Cs2Hg6S7 (P42nm): calculated and measured properties

Density
- calculated, HSEsol: 6.66 g/cm³
- calculated, r2SCAN+rVV10: 6.87 g/cm³
- expt.: 6.94 g/cm³ (tetragonal)
- expt.: 6.789 g/cm³ (tetragonal, 215 K, calculated from X-ray cell)

Lattice constant a
- calculated, r²SCAN: 14.14 Å
- calculated, GGA-PBE: 14.34 Å
- calculated, r2SCAN-L: 14.2 Å
- calculated, PBE0: 14.18 Å
- calculated, rVV10: 14.25 Å
- calculated, SCAN: 14.08 Å
- calculated, r2SCANh: 14.12 Å
- calculated, HSE: 14.19 Å
- calculated, GGA-PBEsol: 13.96 Å
- calculated, revTPSS: 14.14 Å
- calculated, MS2: 14.1 Å
- calculated, optB88-vdW: 14.18 Å
- calculated, optB86b-vdW: 14.08 Å
- calculated, LDA: 13.75 Å
- expt.: 13.958 Å (tetragonal)
- expt.: 14.063 Å (tetragonal, 215 K)